{"compound": "N_O near the SiO2/GaN polar-face interfaces", "system": "interface 2, GaN (000-1) (N face)/amorphous SiO2, d = 6.0 Å into the SiO2, site bonded to 2 Si atoms", "method": "DFT-HSE06", "remark": "one site in one model; a metastable level; this method missed its lab check", "ε_vert(+1→0) − E_VBM(GaN) [eV]": 1.90, "relaxation energy after the vertical transition from charge +1 to 0 [eV]": 1.46, "ΔQ between the relaxed geometries of charge states +1 and 0 [amu^½ Å]": 2.0}